{"formula": "InMg2AgS4", "sg": "#121", "case": "(102) surface plane", "xc": "r2SCAN+rVV10", "surface energy [J/m²]": 0.7}
{"formula": "BeZnSi2As4", "sg": "Pc", "case": "(011) surface", "xc": "r2SCAN", "surface energy [J/m²]": 0.9}
{"formula": "CuNi2La2", "sg": "#63", "case": "(010) surface plane, nonmagnetic calculation", "xc": "r2SCAN", "surface energy [J/m²]": 0.6}
{"formula": "La2NSe", "sg": "#129", "case": "(001) surface plane", "xc": "r2SCAN", "surface energy [J/m²]": 0.4}